DFT results

r²SCAN run on Lu-substituted wurtzite Al0.83Sc0.17N (4.17% cation-site substitution), zero external stress, random alloy modelled by one Al38Sc8Lu2N48 SQS, no domain walls (remark: the same calculation in r2SCAN+rVV10 missed its lab check) finished: piezoelectric charge constant d33 = 10.7 pm/V, piezoelectric charge constant d31 = -4.1 pm/V, piezoelectric charge constant d15 = -2.7 pm/V, d33,f with in-plane substrate clamping, along c = 6.94 pm/V
LDA run on In-substituted wurtzite Al0.83Sc0.17N (16.7% cation-site substitution), zero external stress, random alloy modelled by one Al32Sc8In8N48 SQS, no domain walls (remark: the same calculation in r2SCAN+rVV10 missed its lab check) finished: piezoelectric charge constant d33 = 10.8 pm/V, piezoelectric charge constant d31 = -4.5 pm/V, piezoelectric charge constant d15 = -4.2 pm/V, d33,f with in-plane substrate clamping, along c = 6.67 pm/V
LDA run on wurtzite Al0.67Sc0.33N with In on 2.08% of the cation sites, stress-free, one quasi-random Al31Sc16InN48 cell, single domain (remark: the same calculation in r2SCAN+rVV10 missed its lab check) finished: piezoelectric charge constant d33 = 32.4 pm/V, piezoelectric charge constant d31 = -11.6 pm/V, piezoelectric charge constant d15 = -2.7 pm/V, d33,f with in-plane substrate clamping, along c = 15.00 pm/V
LDA run on ZrO2 (polar orthorhombic, No. 29) doped with In and Ta on 12.5% and 12.5% of the cation sites respectively, no applied stress, random alloy modelled by one Zr24In4Ta4O64 SQS, single-domain, axis convention: 1 the longest axis, 3 parallel to P on the fluorite-referenced branch (remark: not checked against measurements) finished: piezoelectric charge constant d33 = -3.5 pm/V, piezoelectric charge constant d31 = -3.2 pm/V, piezoelectric charge constant d32 = -1.9 pm/V, piezoelectric charge constant d15 = -2.9 pm/V, piezoelectric charge constant d24 = 8.6 pm/V, d33,f with in-plane substrate clamping, along c = -5.23 pm/V
LDA run on wurtzite GaN with Mg on 18.8% of the cation sites and compensating vacancies on 6.25% of the N sites, stress-free, one quasi-random Ga39Mg9N45 cell, single domain (remark: the same calculation in r2SCAN+rVV10 missed its lab check) finished: piezoelectric charge constant d33 = 4.6 pm/V, piezoelectric charge constant d31 = -2.2 pm/V, piezoelectric charge constant d15 = -4.7 pm/V, d33,f with in-plane substrate clamping, along c = 3.25 pm/V
LDA run on wurtzite AlN with 4.17% Mg and 2.08% V on the cation sublattice, zero external stress, random alloy modelled by one Al45Mg2VN48 SQS, no domain walls (remark: the same calculation in r2SCAN+rVV10 missed its lab check) finished: piezoelectric charge constant d33 = 6.8 pm/V, piezoelectric charge constant d31 = -2.7 pm/V, piezoelectric charge constant d15 = -3.1 pm/V, d33,f with in-plane substrate clamping, along c = 4.96 pm/V
r2SCAN+rVV10 run on polar orthorhombic (Pca2_1) ZrO2, Gd on 12.5% of cation sites, Si on 6.25% of cation sites, compensating O vacancies on 3.12% of O sites, no applied stress, random alloy modelled by one Zr26Gd4Si2O62 SQS, single-domain, axis convention: 1 the longest axis, 3 parallel to P on the fluorite-referenced branch (remark: not checked against measurements; the polar phase is strongly distorted; functionals disagree widely) finished: piezoelectric charge constant d33 = -3.0 pm/V, d33,f with in-plane substrate clamping, along c = -1.59 pm/V
GGA-PBEsol run on polar orthorhombic (Pca21) HfO2 with Yb on 18.8% of the cation sites and compensating vacancies on 4.69% of the O sites, stress-free, one quasi-random Hf26Yb6O61 cell, single domain, axis 1 the long one and 3 along the polarization as counted from fluorite (remark: not checked against measurements; the polar phase is strongly distorted; a more distorted form of the stress-free polar phase is lower) finished: piezoelectric charge constant d33 = 0.4 pm/V, piezoelectric charge constant d31 = 4.0 pm/V, piezoelectric charge constant d32 = -1.5 pm/V, piezoelectric charge constant d15 = 7.8 pm/V, piezoelectric charge constant d24 = 15.4 pm/V, d33,f with in-plane substrate clamping, along c = 0.91 pm/V
HSE06 run on La-substituted wurtzite AlN (25% cation-site substitution), zero external stress, random alloy modelled by one Al36La12N48 SQS, no domain walls (remark: the same calculation in r2SCAN+rVV10 missed its lab check) finished: piezoelectric charge constant d33 = 6.9 pm/V, piezoelectric charge constant d31 = -3.8 pm/V, piezoelectric charge constant d15 = -8.7 pm/V, d33,f with in-plane substrate clamping, along c = 4.09 pm/V
HSE06 run on polar orthorhombic (Pca21) Hf0.5Zr0.5O2 with Zn on 6.25% of the cation sites and compensating vacancies on 3.12% of the O sites, no applied stress, random alloy modelled by one Hf15Zr15Zn2O62 SQS, single-domain, axis convention: 1 the longest axis, 3 parallel to P on the fluorite-referenced branch (remark: not checked against measurements) finished: piezoelectric charge constant d33 = -0.7 pm/V, piezoelectric charge constant d31 = -2.9 pm/V, piezoelectric charge constant d32 = -2.0 pm/V, piezoelectric charge constant d15 = -1.2 pm/V, piezoelectric charge constant d24 = 8.1 pm/V, d33,f with in-plane substrate clamping, along c = -2.05 pm/V
HSE06 run on polar orthorhombic (Pca21) Hf0.5Zr0.5O2 with Sm on 12.5% of the cation sites and compensating vacancies on 3.12% of the O sites, no applied stress, random alloy modelled by one Hf14Zr14Sm4O62 SQS, single-domain, axis convention: 1 the longest axis, 3 parallel to P on the fluorite-referenced branch (remark: not checked against measurements; the polar phase is strongly distorted; functionals disagree widely) finished: piezoelectric charge constant d33 = 0.8 pm/V, d33,f with in-plane substrate clamping, along c = 0.25 pm/V
r2SCAN+rVV10 run on Y-substituted wurtzite Ga0.75Sc0.25N (2.08% cation-site substitution), zero external stress, random alloy modelled by one Ga35Sc12YN48 SQS, no domain walls (remark: this method missed its lab check) finished: piezoelectric charge constant d33 = 9.9 pm/V, piezoelectric charge constant d31 = -4.0 pm/V, piezoelectric charge constant d15 = -3.7 pm/V, d33,f with in-plane substrate clamping, along c = 6.18 pm/V
LDA run on wurtzite Al0.75Sc0.25N with Lu on 12.5% of the cation sites, stress-free, one quasi-random Al30Sc12Lu6N48 cell, single domain (remark: the same calculation in r2SCAN+rVV10 missed its lab check) finished: piezoelectric charge constant d33 = 36.0 pm/V, piezoelectric charge constant d31 = -13.0 pm/V, piezoelectric charge constant d15 = -2.5 pm/V, d33,f with in-plane substrate clamping, along c = 16.22 pm/V
GGA-PBEsol run on polar orthorhombic (Pca21) HfO2 with Dy on 12.5% of the cation sites and compensating vacancies on 3.12% of the O sites, no applied stress, random alloy modelled by one Hf28Dy4O62 SQS, single-domain, axis convention: 1 the longest axis, 3 parallel to P on the fluorite-referenced branch (remark: not checked against measurements) finished: piezoelectric charge constant d33 = -1.1 pm/V, piezoelectric charge constant d31 = 3.1 pm/V, piezoelectric charge constant d32 = -3.5 pm/V, piezoelectric charge constant d15 = 5.6 pm/V, piezoelectric charge constant d24 = 9.5 pm/V, d33,f with in-plane substrate clamping, along c = -1.41 pm/V
GGA-PBEsol run on polar orthorhombic (Pca2_1) HfO2, Gd on 6.25% of cation sites, Si on 3.12% of cation sites, compensating O vacancies on 1.56% of O sites, no applied stress, random alloy modelled by one Hf29Gd2SiO63 SQS, single-domain, axis convention: 1 the longest axis, 3 parallel to P on the fluorite-referenced branch (remark: not checked against measurements) finished: piezoelectric charge constant d33 = -1.1 pm/V, piezoelectric charge constant d31 = -1.0 pm/V, piezoelectric charge constant d32 = -1.8 pm/V, piezoelectric charge constant d15 = 1.4 pm/V, piezoelectric charge constant d24 = 11.2 pm/V, d33,f with in-plane substrate clamping, along c = -1.97 pm/V
r2SCAN+rVV10 run on wurtzite AlN with Dy on 33.3% of the cation sites, stress-free, one quasi-random Al32Dy16N48 cell, single domain (remark: this method missed its lab check) finished: piezoelectric charge constant d33 = 15.5 pm/V, piezoelectric charge constant d31 = -6.9 pm/V, piezoelectric charge constant d15 = -5.6 pm/V, d33,f with in-plane substrate clamping, along c = 8.33 pm/V
GGA-PBEsol run on wurtzite Al0.67Sc0.33N with Ga on 8.33% of the cation sites, stress-free, one quasi-random Al28Sc16Ga4N48 cell, single domain (remark: the same calculation in r2SCAN+rVV10 missed its lab check) finished: piezoelectric charge constant d33 = 27.0 pm/V, piezoelectric charge constant d31 = -9.7 pm/V, piezoelectric charge constant d15 = -2.7 pm/V, d33,f with in-plane substrate clamping, along c = 13.62 pm/V
r2SCAN+rVV10 run on Hf0.5Zr0.5O2 (polar orthorhombic, No. 29) doped with In and Ta on 6.25% and 6.25% of the cation sites respectively, no applied stress, random alloy modelled by one Hf14Zr14In2Ta2O64 SQS, single-domain, axis convention: 1 the longest axis, 3 parallel to P on the fluorite-referenced branch (remark: not checked against measurements) finished: piezoelectric charge constant d33 = -2.4 pm/V, piezoelectric charge constant d31 = -3.6 pm/V, piezoelectric charge constant d32 = -2.0 pm/V, piezoelectric charge constant d15 = -3.0 pm/V, piezoelectric charge constant d24 = 7.3 pm/V, d33,f with in-plane substrate clamping, along c = -4.05 pm/V
r2SCAN+rVV10 run on polar orthorhombic (Pca21) ZrO2 with Dy on 18.8% of the cation sites and compensating vacancies on 4.69% of the O sites, no applied stress, random alloy modelled by one Zr26Dy6O61 SQS, single-domain, axis convention: 1 the longest axis, 3 parallel to P on the fluorite-referenced branch (remark: not checked against measurements; the polar phase is strongly distorted; a more distorted form of the stress-free polar phase is lower) finished: piezoelectric charge constant d33 = -0.9 pm/V, piezoelectric charge constant d31 = 3.9 pm/V, piezoelectric charge constant d32 = -1.9 pm/V, piezoelectric charge constant d15 = 4.7 pm/V, piezoelectric charge constant d24 = 13.2 pm/V, d33,f with in-plane substrate clamping, along c = -0.58 pm/V
LDA run on wurtzite AlN with 8.33% Be and 8.33% Sn on the cation sublattice, zero external stress, random alloy modelled by one Al40Be4Sn4N48 SQS, no domain walls (remark: the same calculation in r2SCAN+rVV10 missed its lab check) finished: piezoelectric charge constant d33 = 6.9 pm/V, piezoelectric charge constant d31 = -2.8 pm/V, piezoelectric charge constant d15 = -3.4 pm/V, d33,f with in-plane substrate clamping, along c = 5.07 pm/V
GGA-PBEsol run on wz-AlN with La on 25% of all cation sites, ordered into alternate cation layers along c, monodomain state, Al36La12N48 cell at its equilibrium lattice parameters (remark: the same calculation in r2SCAN+rVV10 missed its lab check) finished: piezoelectric charge constant d33 = 5.5 pm/V, piezoelectric charge constant d31 = -2.8 pm/V, piezoelectric charge constant d15 = -21.2 pm/V, d33,f with in-plane substrate clamping, along c = 3.45 pm/V
LDA run on polar o-Hf0.5Zr0.5O2 with 3.12% of the cations replaced by C, no applied stress, random alloy modelled by one Zr16Hf15CO64 SQS, single-domain, axis convention: 1 the longest axis, 3 parallel to P on the fluorite-referenced branch (remark: not checked against measurements) finished: piezoelectric charge constant d33 = -2.2 pm/V, piezoelectric charge constant d31 = -1.1 pm/V, piezoelectric charge constant d32 = -2.2 pm/V, piezoelectric charge constant d15 = -1.7 pm/V, piezoelectric charge constant d24 = 7.3 pm/V, d33,f with in-plane substrate clamping, along c = -3.29 pm/V
LDA run on Hf0.5Zr0.5O2 (polar orthorhombic, No. 29) doped with La on 6.25% of cation sites and F on 3.12% of anion sites, no applied stress, random alloy modelled by one Hf15Zr15La2O62F2 SQS, single-domain, axis convention: 1 the longest axis, 3 parallel to P on the fluorite-referenced branch (remark: not checked against measurements) finished: piezoelectric charge constant d33 = -3.3 pm/V, piezoelectric charge constant d31 = -1.4 pm/V, piezoelectric charge constant d32 = -1.6 pm/V, piezoelectric charge constant d15 = -1.8 pm/V, piezoelectric charge constant d24 = 9.5 pm/V, d33,f with in-plane substrate clamping, along c = -4.44 pm/V
HSE06 run on hexagonal wurtzite ZnO with 4.17% anion-site Se doping, monodomain state, Zn48O46Se2 cell at its equilibrium lattice parameters (remark: the same calculation in r2SCAN+rVV10 missed its lab check) finished: piezoelectric charge constant d33 = 9.5 pm/V, piezoelectric charge constant d31 = -4.6 pm/V, piezoelectric charge constant d15 = -10.0 pm/V, d33,f with in-plane substrate clamping, along c = 5.26 pm/V